Simulation summary

compound  symmetry  system  functional  result
Li2PdIn  F-43m  +1% uniaxial strain along [111]  PET-OMat-S (machine-learned potential)  volume 16.5 Å³ per atom
wurtzite AlN  P63mc, no. 186  under uniaxial strain of -0.8% in the [0001] direction  PBEsol+D3  hole mass (harmonic mean over directions) 0.639 m_e; energy relative to the unstrained cell 0.640 meV/atom; uniaxial stress, positive in tension -2.474 GPa
CoO  Cmc21, no. 36  -  PBE  magnetic moment 0.00 μB per atom
Cu2Al3  P-3m1, no. 164  (0001) in-plane biaxial strain of -1.6%  EAM (force field)  volume 15.7 Å³ per atom
ordered Hg0.5Zn0.5Se  P3m1, no. 156  under uniaxial strain of -1% in the [0001] direction  PBEsol  lattice constant a 4.158 Å; lattice constant c 6.808 Å; density 6.905 g/cm³; mean distance to the nearest neighbour 2.498 Å; shortest distance from Se to its first shell of neighbours 2.434 Å; longest distance from Se to its first shell of neighbours 2.623 Å
ordered InP0.5As0.5  P3m1, no. 156  (0001) in-plane biaxial strain of +3%  LDA  energy relative to the unstrained cell 17.86 meV/atom; mean in-plane stress, positive in tension 3.566 GPa
SnGeSSe  Pmc21, no. 26  under uniaxial strain of +1% in the [001] direction  LDA  energy relative to the unstrained cell 0.486 meV/atom; uniaxial stress, positive in tension 0.674 GPa
ZrTiO4  Pmmm  +2% uniaxial strain along [001]  PBE  hole mass (harmonic mean over directions) 2.836 m_e; energy relative to the unstrained cell 4.712 meV/atom; uniaxial stress, positive in tension 6.550 GPa
TaPtSe4  P2/m, no. 10  -  rVV10  density of states within about 0.2 eV of the Fermi level 0.572 states/eV per atom
Sn3S2Se  P-3m1, no. 164  -  PET-OMAD-S (machine-learned potential)  lowest optical phonon at the zone centre (negative if imaginary) 34.49 cm⁻¹
Co5Ag2Cu  P3m1, no. 156  (0001) in-plane biaxial strain of -2.25%, no out-of-plane cell relaxation  PBEsol  mean distance to the nearest neighbour 2.447 Å; shortest distance from Co to its first shell of neighbours 2.377 Å; longest distance from Co to its first shell of neighbours 2.719 Å
TaW3Mo3  Cm, no. 8  (001) in-plane biaxial strain of +1%, no out-of-plane cell relaxation  PBE  density of states within about 0.2 eV of the Fermi level 0.450 states/eV per atom; energy relative to the unstrained cell 5.760 meV/atom; mean in-plane stress, positive in tension 5.885 GPa